DFT results

[DFT-PBEsol] HfVSe₄ (No. 7): mean distance from the Hf site to its 7 nearest neighbours = 2.686 Å